Cl7K3Mn (P4/mbm, tetragonal)
functional: r2SCAN+U+rVV10
m* of holes parallel to the (001) plane: 5.5 m_0
c-axis hole mass mh,c: 13 m_0